| compound | space group | method | remark | computed minimum direct band gap [eV] | measured |
|---|---|---|---|---|---|
| CsSmCdSe<sub>3</sub> | Cmcm | B3LYP | 4f levels left out | 3.21 | band gap 2.47 eV (single crystal, (010) face) |
| ilmenite-type MgTiO<sub>3</sub> | - | B3LYP | - | 5.57 | band gap 3.7 eV (298 K) |